DFT results

r2SCAN on HSE06 geometries run on boron nitride (BN) in F4̄3m, no. 216, Mg_{B}–C_{N}, charge -1, spin 1/2, about C3v symmetry, nucleus: B with 1 C at 1.54 Å and 3 N at 1.57 to 1.58 Å, 1.54 Å from the atom with the most spin, mean of 3 alike finished: nuclear quadrupole coupling constant of ¹¹B = -1.46 MHz, Voronoi spin population of the atom = -0.003 electrons
r2SCAN on HSE06 geometries run on 4H-silicon carbide, Si_{C}–B_{C}, 4H polytype, charge 0, spin 1/2, on the quasi-cubic site of C and the quasi-cubic site of C, about C1 symmetry, nucleus: B with 4 Si at 1.92 to 1.98 Å, part of the defect and with the most spin finished: nuclear quadrupole coupling constant of ¹¹B = 1.36 MHz, Voronoi spin population of the atom = 0.224 electrons